{"formula": "HgCdTe2", "sg": "R3m", "xc": "PBEsol", "incompressibility [GPa]": 42}
{"formula": "Ba2YTaO6", "sg": "P4/mmm", "case": "under uniaxial strain of -2% in the [110] direction", "xc": "PBEsol", "CBM effective mass [m0]": 0.60}
{"formula": "pyrite-type RuS2", "sg": "Pa-3", "xc": "GW (G0W0 from PBE)", "computed smallest valence-to-conduction band gap at the same k-point [eV]": 0.738, "experiment": "smallest direct gap 1.85 eV"}
{"formula": "RbC8", "sg": "Fddd", "case": "-1.5% uniaxial strain along [010]", "xc": "PET-OMAD-S (machine-learned potential)", "cell volume per atom [Å³ per atom]": 13}